Calculated properties

When a Ga atom (neighbours O at 1.80, 1.84, 1.85 and 1.86 Å; nearest metal In at 2.97 Å; 4.5 Å from the defect) at an O vacancy holding one H (charge 0; as H on metal; the missing O was bonded to 2 Ga and 1 Zn; nearest metals Zn at 1.6 Å, Ga at 1.9 Å, Ga at 2.7 Å, Zn at 2.8 Å and Zn at 3.6 Å) in amorphous InGaZnO4 of low density (5.24 g/cm³) is calculated with r2SCAN (remark: a learned potential made the glass; this form is never the stable one in HSE06), the Ns↑ − Ns↓ in the atom's PAW sphere is 0.003 electrons, the np↑ − np↓ within the atomic PAW sphere is 0.003 electrons and the atomic d spin population ρd within the PAW radius is 0.001 electrons.